{"formula": "Al2In3PSb4 (11-20) surface", "sg": "R3m", "case": "film 8.8 angstroms in thickness", "xc": "HSE12s", "remark": "doubtful: it includes the strain energy of another functional's geometry", "surface energy [J/m²]": 0.50}
{"formula": "Zn3Hg4MgS8", "sg": "P3m1", "case": "neutral Zn antisite on the Hg site (site 2 of 4), 48-atom cell, μ_i = μ_i(pure element)", "xc": "PBEsol", "formation energy [eV]": -1.35}
{"formula": "β-cobalt (111) surface", "case": "film 6.0 angstroms in thickness", "xc": "TM", "magnetic moment [μB per atom]": 1.77}
{"formula": "rock-salt plutonium monobismuthide (110) surface", "case": "film 6.7 angstroms in thickness", "xc": "PBEsol", "remark": "not the ground state", "density of states within about 0.2 eV of the Fermi level [states/eV per atom]": 5.748, "spin polarisation near the Fermi level [%]": 90.87, "largest spin moment on one atom [μB]": 5.172}